## bare NiSi(010), in the setting Pnma, whose b is the shortest axis, surface Ni atom (bonded to H and 4 Si, and to Al of the adsorbate; 0.2 Å above the adsorbate-free surface's top heavy atom) beside reacted AlMe3 (split into C2H6Al (on Ni and Si) and CH3 (on Si)), coverage 0.89 per nm²
r2SCAN ΔSCF on r2SCAN+rVV10 geometries results
remark: its lab check passed, but had no case like this; the thin slab distorts; the surface is metastable, as it has a lower form; other products may be lower
ΔBE(Ni 2p3/2) vs. the substrate peak: -0.39 eV
initial-state contribution to the Ni 2p3/2 core-level shift relative to the substrate peak: -0.44 eV
final-state contribution to the Ni 2p3/2 core-level shift relative to the substrate peak: 0.05 eV